First-principles data

crystal & system & theory & remark & C11 [GPa] & C22 [GPa] & C33 [GPa] & C23 [GPa] & C13 [GPa] & C12 [GPa] \\
\hline
polar orthorhombic (Pca21) ZrO2 with La on 12.5% of the cation sites and Ta on 12.5% of the cation sites & stress-free, one quasi-random Zr24La4Ta4O64 cell, single domain, axis 1 the long one and 3 along the polarization as counted from fluorite & r2SCAN+rVV10 & not checked against measurements; the polar phase is strongly distorted & 205 & 343 & 325 & 127 & 66 & 91 \\